DFT results

1. TiAlV2C4 (C2/m), (010) slab, 7.4 Å thick film: r²SCAN theoretical VBM–CBM gap 0.00 eV
2. LaRh4Ge2 (P42/mnm), V_{La}⁰ center, 28-atom host supercell, chemical potentials taken from the elemental phases: rMS-RPBEl (remark: doubtful: it includes the strain energy of another functional's geometry) defect formation energy 3.93 eV
3. pyrite IrO2, F_{O} center, 6.25% F doping: r²SCAN cell parameter a 4.918 Å, mean dopant-site bond length (CN = 3) 2.088 Å, relative change in mean atomic volume 0.972 %
4. TaMo2CN2 (P-6m2), (11-20) surface, 5.8 Å film: optB88-vdW DOS near E_F (about ±0.2 eV) 0.574 states/eV per atom
5. CsCd4PAs2 (P4/mmm): r²SCAN average volume per atom 27.4 Å3/atom
6. SnGe3Pb5C (R3m): rVV10 average volume per atom 28.7 Å3/atom
7. Zr2AgS4 (I41/amd), V_{S}⁰ center, 28-atom host supercell, chemical potentials taken from the elemental phases: PET-OMat-S (machine-learned potential) defect formation energy 2.89 eV
8. Mo2Ir3Co3 (P-6m2): PBEsol+DMFT maximum long-time d-shell magnetic moment in the paramagnetic phase 0.406 Bohr magnetons, max. instantaneous d moment 1.772 Bohr magnetons
9. MgIn8, thin film exposing the (001) face, around 10 angstroms thick, outermost indium swapped out for gallium: PBEsol theoretical VBM–CBM gap 0.00 eV
10. Nb5V3C3N5 (P3m1): HSE06 elastic stiffness constant C33 872.7 GPa, elastic stiffness constant C44 159.4 GPa, Poisson's ratio ν_H in the Hill approximation 0.243
11. WTiV2O8 (Cmmm): r²SCAN DOS near E_F (about ±0.4 eV) 0.336 states/eV per atom, spin polarisation of the electronic states near the Fermi level 87.44 %, largest local spin magnetic moment μ_spin 1.458 Bohr magnetons
12. Cs2TlVSe4 (I-42m), (100) slab, 8.4 Å thick film: HSE06 theoretical minimum vertical band gap 2.508 eV
13. Ta2NbRu2Cu, (110) film, about 8 Å thick, with Co for the outermost Ru: r²SCAN WF 4.10 eV
14. Y5IrZn4 (P4/mmm), (110) slab, 4.9 Å thick film: r²SCAN+SOC (remark: doubtful: it includes the strain energy of another functional's geometry) surface energy σ 1.17 J/m2
15. SrZn2F6 (C2/m), (010) slab, 6.0 Å thick film: HSE06 valence band maximum below the vacuum level 8.71 eV
16. ordered Mg0.5Zn0.5Se (Pna21), (100) slab, 10.6 Å thick film: optB88-vdW valence band maximum below the vacuum level 6.18 eV
17. Ti2AlSn (P4/mmm): HSEsol DOS near E_F (about ±0.4 eV) 0.467 states/eV per atom
18. ordered PtSe1.5Te0.5 (P1): BEEF-vdW DOS near E_F (about ±0.4 eV) 0.307 states/eV per atom
19. La5Rh2Bi (Fmmm), Pb_{Bi} center, sublattice concentration 1/4: r²SCAN substitutional energy 0.56 eV
20. La8AsP3Se4 (C2): AM05 (remark: doubtful: it includes the strain energy of another functional's geometry) E_mix (ref. La2AsSe and La2PSe, both C2/c) 0.620 meV/atom
21. Zr2Ta2MoC5 (Cm), Sn_{Ta} center (site 1 of 2), sublattice concentration 1/6: PBEsol substitutional energy 5.56 eV
22. MnBiSe2Br (Pnma), (001) slab, 12.7 Å thick film: HSE06 (remark: not the ground state) theoretical VBM–CBM gap 1.26 eV
23. TiTaW2 (Imm2): PET-OMat-S (machine-learned potential) (remark: without LO-TO splitting) top zone-centre optical mode 243 cm^-1
24. Sr2IrNiGa4 (Pm): PBEsol DOS near E_F (about ±0.4 eV) 0.492 states/eV per atom
25. TiMn2Al (Fm-3m): LDA (remark: doubtful) DOS near E_F (about ±0.2 eV) 0.581 states/eV per atom, mean Fermi velocity ⟨v_F⟩ 1.772 10⁵ m/s, spin polarisation of the electronic states near the Fermi level -69.55 %, largest local spin magnetic moment μ_spin 2.030 Bohr magnetons
26. PdTi2Ge2 (P4/mbm): r²SCAN+rVV10 DOS near E_F (about ±0.4 eV) 0.633 states/eV per atom
27. CsVS2O8 (P-3), Vac_{O}⁰ center (4-fold site), 36-atom supercell: r²SCAN total magnetic moment per cell 6 Bohr magnetons, largest local spin magnetic moment μ_spin 1.657 Bohr magnetons
28. BaSrNiH4 (Cmcm): PBEsol (remark: doubtful) hole effective mass m_h* harmonically averaged over directions 1.116 m0
29. WZn6 (Fm-3m), Mo substituting for W, 1 in 4: r²SCAN-L DOS near E_F (about ±0.4 eV) 0.552 states/eV per atom
30. Mg3Y3PdAuCu (P3), neutral Y-on-Mg antisite, 27-atom cell: PBEsol DOS near E_F (about ±0.4 eV) 0.776 states/eV per atom
31. TiRhCu2 (I4/mmm), (100) slab, 5.3 Å thick film: rMS-RPBEl WF 4.32 eV
32. Cs2LiAlH6 (Fm-3m): AM05 formation enthalpy -0.19 eV atom⁻¹